DFT results

Crystal & Symmetry & System & Theory & Remark & Formation energy [eV/atom] & measured \\
\hline
SnFe₃Ge₂ (tin iron germanide) & P-6m2, hexagonal & FM ordering & PBE & doubtful: it includes the strain energy of another functional's geometry & 0.0 & - \\
F₆In₂Si & Fm-3m, cubic & - & SevenNet-0 (machine-learned potential) & - & -2.5 & - \\
wurtzite GeSi & P6₃mc, hexagonal & - & optB86b-vdW & - & 0.1 & - \\
KMo₂AgC₂ (potassium molybdenum silver carbide) & P-6m2, hexagonal & - & PBE & - & 0.5 & - \\
cubic dimagnesium germanide & - & - & LDA & - & -0.3 & formation enthalpy -114 kJ/mol, or -0.394 eV/atom \\
Ge₃Si & P3m1, trigonal & - & r²SCAN+D3(BJ) & - & 0.0 & - \\
Ge₆SeTe₅ & Cm, monoclinic & - & r2SCAN & - & -0.1 & - \\
Sr₂RuSnO₆ (strontium ruthenium tin oxide) & I4/m, tetragonal & - & RPBE & doubtful: it includes the strain energy of another functional's geometry & -1.7 & - \\